{"compound": "rhombohedral Mg₃ZnSn₂O₈", "space_group": "R3̄m", "method": "PET-OMAD-S (machine-learned potential)", "mean atomic volume [A^3/atom]": 11.4}